Calculated properties

crystal, space group, theory, remark, result
GaBP2, P-4m2, DFT-LDA, -, Voigt–Reuss–Hill shear modulus 83.83 GPa; Hill Young's modulus EH 205.3 GPa; c11 240.1 GPa; c12 40.55 GPa; c13 79.86 GPa; c33 240.3 GPa
monoclinic CN₄Si₂, "P2₁/m, no. 11", DFT (PBEsol), -, total (electronic + ionic) dielectric constant 15.6
Al5GaP6, P31m, DFT (PBE), without LO-TO splitting, highest phonon wavenumber at q = 0 (without LO–TO splitting) 427 1/cm
trigonal LaLuO₃, "P3m1, no. 156", MACE-MPA-0 (machine-learned potential), doubtful: the cell is unstable against strain in DFT, c11 169.3 GPa; c12 150.1 GPa; c13 74.75 GPa; c33 147.1 GPa; c44 49.57 GPa